Calculated properties

baddeleyite-type hafnium dioxide, Sn–Ta defect pair (Sn_Hf–Ta_Hf), charge -1, atom: Ta with 7 O at 1.90 to 2.19 Å, part of the defect
functional: r²SCAN ΔSCF
remark: such values missed their lab check, which had only other elements; the frozen core may make Ta's shifts 10 to 20% too large; less sure, as charge may have moved towards the hole
core-level Ta 4f binding-energy shift (relative to Ta on Hf's site at charge +1): -1.47 eV
final-state (screening) part of the Ta 4f shift (relative to Ta on Hf's site at charge +1): -0.63 eV